ZrSnSe₄ in C2/m, No. 12, 2D sheet, 2 ML
functional: r2SCAN+D3(BJ)
remark: doubtful
E_vac − EF: 6.16 eV

Sn3S4Se2, As substituting for Se in a sheet, 25% As
functional: PBEsol
remark: doubtful
E_vac − EF: 6.07 eV